Simulation summary

Ti5Sn3 in P63/mcm / BEEF-vdW / density of states N(E) averaged over approximately EF ± 0.4 eV 0.962 states/eV per atom
orthorhombic YbAu3(0 0 1) in #59, 15.6 Å slab / HSE (remark: doubtful) / work function Φ 3.31 eV
orthorhombic ZnSiO3 in #72, Ga atom occupying a Si lattice site (Ga_{Si}), on 1 of 8 sublattice sites / GGA-PBEsol / substitution energy 5.44 eV
monoclinic Bi2Si2O7 in #12, Sn atom occupying a Si lattice site (Sn_{Si}), on 1 of 6 sublattice sites / GGA-PBEsol / calculated widest band gap in the vicinity of the Fermi level 2.121 eV / calculated energy separation between the highest filled and lowest empty states 2.121 eV
monoclinic In6GaTe4Se3 in #8, neutral Se-on-Te antisite (Se_{Te}) (site 2 of 4), supercell size: 42 atoms / MS-PBEl / density of states N(E) averaged over approximately EF ± 0.4 eV 0.380 states/eV per atom
trigonal Cs2SnCl6 in #164 / DFT-LDA / average electron effective mass 0.73 m_0
TaFePt2 in I4/mmm, (100) surface, 5.7 Å film / r²SCAN / work function Φ 4.90 eV
Ti2Pt3 in Fmmm / DFT-LDA / density of states N(E) averaged over approximately EF ± 0.4 eV 0.756 states/eV per atom
orthorhombic YCoIr4 in #65 / DFT-LDA (remark: doubtful: it includes the strain energy of another functional's geometry) / formation energy per atom -0.24 eV per atom
tetragonal ScHf2Si2(1 0 0) in #127, 14.0 Å slab / GGA-PBEsol / density of states N(E) averaged over approximately EF ± 0.2 eV 1.063 states/eV per atom
LaYMg4Cd2 in P4/mmm / HSE / incompressibility 44 GPa
trigonal ordered Ga0.25Al0.75As0.75Sb0.25(11-20) in #156, 4.1 Å slab / MS-PBEl (remark: doubtful: it includes the strain energy of another functional's geometry) / surface energy γ 0.48 J/m2
HfZrTaS6, P atom occupying a S lattice site (P_{S}) (next to 1 Hf and 2 Zr) in a sheet, on 1 of 18 sublattice sites / GGA-PBEsol (remark: doubtful) / work function Φ 5.34 eV
MnGa2O4 in C2/m, (110) surface, 5.7 Å film / DFT-LDA (remark: not the ground state) / highest spin magnetic moment among all atomic sites 4.735 Bohr magnetons
triclinic CsVSSe2(0 1 0) in #2, 19.7 Å slab / HSE (remark: doubtful: the cell may not be fully relaxed) / calculated Eg 1.53 eV
monoclinic Ni3CoPt2 in #6 / HSE / density of states N(E) averaged over approximately EF ± 0.4 eV 0.272 states/eV per atom / spin polarization near the Fermi level -22.76 % / highest spin magnetic moment among all atomic sites 2.220 Bohr magnetons